Simulation summary

Formula	Case	Theory	Remark	Transition level above valence band of amorphous InGaZnO4 (+5/+4) [eV]
nitrogen on the oxygen site near the interface of a-SiO₂ on a-InGaZnO₄	1.3 Å into the amorphous InGaZnO4 from interface 1	TASK	one site in one model; a metastable level in HSE06; the glass itself may hold the carrier; includes a wider rearrangement of the stack; a lower state of another sort isn't counted; an unsure charge correction; the same calculation in HSE06 missed its lab check	0.84
V_O + N near the interface of a-Al₂O₃ on a-InGaZnO₄	1.5 Å into the amorphous InGaZnO4 from interface 1	TASK	one site in one model; the glass itself may hold the carrier; the passivant doesn't stay bonded at the defect; the defect moves or rebonds away from this site; a nearby site is lower; a lower state of another sort isn't counted; includes a wider rearrangement of the stack; its depth differs with its charge; the same calculation in HSE06 missed its lab check	0.47